Simulation summary

YbSe2 [I4/mcm, no. 140] by HSE06 -> theoretical least direct gap 1.26 eV, theoretical band gap with spin-orbit coupling 0.38 eV